Simulation summary

| Crystal | System | Functional | Remark | Result |
|---|---|---|---|---|
| initially bare CoSi2(111), ending in a Si-Co-Si trilayer, after adsorbing 8.2 N per nm² | 1.10 nm² cell | r²SCAN+rVV10 | a rebuilt layer, which a real surface needn't reach | average Bader atomic charge before the modification, for lifted surface Si bonded to 1 of the added N 0.57 e; average Bader atomic charge after the modification, for lifted surface Si bonded to 1 of the added N 1.03 e; Si–Co bond length before modification, averaged over the intact back bonds of raised surface Si bonded to 1 added N 2.306 Å; ⟨d(Si–Co)⟩ after modification (unbroken back bonds, lifted surface Si bound to 1 added N) 2.726 Å |
| the gas-phase oxidative addition Rh(CH2CHCH2)(CO) + SiHCl3 → RhH(CH2CHCH2)(SiCl3)(CO) | - | PBE0-D3(BJ)//ωB97X-D3(BJ) | the same calculation in ωB97M-V missed its lab check on transition metals' reaction enthalpies; the bond is only partly broken in the product | H(products) − H(reactants) at 298 K -159.9 kJ/mol |
| shorted Hf₀.₅Zr₀.₅O₂-based FeCAP (Pca21 phase, (111) orientation) with Pt(111) electrodes | 6 cation planes thick, ordered alloy, fcc Pt strained to fit the film, abrupt single-domain model, polarization counted from cubic fluorite, with Al in place of all the outermost cations and 1/2 O removed for each outermost cation at its top interface, polarized away from the top interface | r²SCAN+rVV10 | not checked against measurements; an electrode reconstructed | Pz(mid-film structure) − Pz(cubic fluorite) at zero field 30.1 μC/cm2; dielectric displacement at the film centre 29.8 μC/cm2; mid-film ε⊥ (vs. bulk clamped to the film's in-plane lattice) 0.1 % |
| substitutional F at the O site in amorphous InGaZnO₄ quenched at 270 K/ps | on a fourfold O site with Ga (1.90, 2.04 Å) and In (2.12, 2.30 Å) neighbors in the pristine host, Fermi energy at the conduction band edge, with respect to ½F₂ and ½O₂ | r2SCAN meta-GGA | a learned potential made the glass; not checked against measurements; one site in one model; includes a lasting rearrangement of the glass | energy required to form the defect in charge state +1 -1.11 eV |